{"compound": "hexagonal Au5Cu", "space_group": "P-62m", "system": "neutral missing Au atom (next to 10 Au and 2 Cu), 36-atom cell, Cu-rich", "method": "DFT-r2SCAN", "ΔE_f [eV]": 0.5}